Simulation summary

Formula; Symmetry; Theory; Near-Fermi-level density of states (DOS, window half-width ≈ 0.2 eV) [states/eV per atom]
Zn2AlO4; I4/mmm; DFT (PBEsol); 0.731